Simulation summary

Within HSE06, Hf2Au3NaO6 (C2/m, monoclinic) is found to have a calculated band gap of 2.93 eV.

In2Zn13Mg13Te14Se14 (R3, rhombohedral) was studied in HSEsol, where its calculated band gap equals 1.31 eV.

Within HSE06, Sr6O5S (C2/m, monoclinic) is found to have a calculated band gap of 4.29 eV.

Zn7GeF16 (Pm, monoclinic) was studied in r2SCAN+rVV10, where its calculated band gap equals 3.14 eV.

Within r2SCANh, lithium iron(III) oxide (Fd-3m, cubic) is found to have a calculated band gap of 1.80 eV.

Within DD-r2SCANH with spin-orbit coupling, thallium tungstate (P-3m1, trigonal) is found to have a calculated band gap of 4.94 eV.

AuAg3SiO4 (P-1, triclinic) was studied in r²SCAN, where its calculated band gap equals 1.07 eV.

Within HSE06, VTaO4 (P21212, orthorhombic) is found to have a calculated band gap of 2.16 eV.